Simulation summary

compound, system, method, remark, separation between the Ge under attack and the departing Se [Å], distance between the attacked Ge and the N of the molecule [Å], d(N_molecule–H_transferred) [Å], internuclear distance r from the migrating H to the leaving-group Se [Å]
amorphous GeSe, "reaction Ge-Se + NH3 → Ge-NH2 + H-Se of one molecule with one Ge-Se bond, at one 2.4 Å bond picked as typical, with the attacked Ge bonded to 2 Se and 2 Ge, and the leaving Se to 2 Ge at an angle of 96° to the bond, at the transition state", r2SCAN+rVV10, a learned potential made the glass; the highest of 2 saddles; the attacked bond doesn't fully break, 3.87, 1.91, 4.19, 1.53